First-principles data

Within PBEsol, O3-NaVS₂ [R-3m, rhombohedral] (at the lattice parameters of NaCrS₂) is found to have a frequency of the lowest Γ-point optical mode (negative values denote imaginary frequencies) of 153.3 cm-1. Sn₄SSeTe₂ [P2/m, monoclinic] was studied in PBE, where its frequency of the lowest Γ-point optical mode (negative values denote imaginary frequencies) equals -62.66 cm-1. Co₂CdZnO₄ [Cm, monoclinic] was studied in PET-OMat-S (machine-learned potential) (remark: not the ground state), where its frequency of the lowest Γ-point optical mode (negative values denote imaginary frequencies) equals 59.33 cm-1. SrCaZrPtO₆ [Pmmm, orthorhombic] was studied in CHGNet 0.3.0 (machine-learned potential), where its frequency of the lowest Γ-point optical mode (negative values denote imaginary frequencies) equals -340.7 cm-1. Within MACE-MPA-0 (machine-learned potential), MnFe₃N [P4/mmm, tetragonal] is found to have a frequency of the lowest Γ-point optical mode (negative values denote imaginary frequencies) of 134.4 cm-1. Within r²SCAN, TaNbBi₂ [Imm2, orthorhombic] is found to have a frequency of the lowest Γ-point optical mode (negative values denote imaginary frequencies) of 79.01 cm-1. Within SevenNet-0 (machine-learned potential), Zr₂VC [P6₃/mmc, hexagonal] is found to have a frequency of the lowest Γ-point optical mode (negative values denote imaginary frequencies) of 31.80 cm-1. Al₃GaO₆ [Cm, monoclinic] ((010) biaxial strain, ε = +4.5%) was studied in PET-OMAD-S (machine-learned potential), where its frequency of the lowest Γ-point optical mode (negative values denote imaginary frequencies) equals 147.7 cm-1. Within PBE, GeSi₃ [R3m, rhombohedral] (under biaxial strain of +2% in the (0001) plane, other dimensions fixed) is found to have a frequency of the lowest Γ-point optical mode (negative values denote imaginary frequencies) of 96.46 cm-1. RbN₂ [I4/mmm, tetragonal] ((100) biaxial strain, ε = +0.75%) was studied in r²SCAN, where its frequency of the lowest Γ-point optical mode (negative values denote imaginary frequencies) equals 171.8 cm-1. Within PBEsol, Mg2CdZn2Te5 [Imm2] is found to have a frequency of the lowest Γ-point optical mode (negative values denote imaginary frequencies) of 31.65 cm-1, an average electronic part of the relative permittivity of 7.528 and a static refractive index n(0) averaged over directions of 2.744. Within PET-OMat-S (machine-learned potential), IrCo₇ [P-6m2, hexagonal] is found to have a frequency of the lowest Γ-point optical mode (negative values denote imaginary frequencies) of 52.50 cm-1. NiSe [P4₂/mmc, tetragonal] (under uniaxial strain of +3% in the [001] direction, other dimensions fixed) was studied in PET-OMat-S (machine-learned potential), where its frequency of the lowest Γ-point optical mode (negative values denote imaginary frequencies) equals 127.5 cm-1. LiVTe₂ [R-3m, rhombohedral] was studied in PET-OMat-S (machine-learned potential), where its frequency of the lowest Γ-point optical mode (negative values denote imaginary frequencies) equals 93.90 cm-1. NaMgAs [P4/nmm] was studied in revPBE+D3(BJ), where its frequency of the lowest Γ-point optical mode (negative values denote imaginary frequencies) equals 108.0 cm-1. Within PBEsol, 4H-SiC ((0001) biaxial strain, ε = -0.5%) is found to have a frequency of the lowest Γ-point optical mode (negative values denote imaginary frequencies) of 188.5 cm-1 and an average electronic part of the relative permittivity of 7.190. In the lab, unstrained SiC (4H, P63mc) shows an electronic permittivity of 6.78 (along c).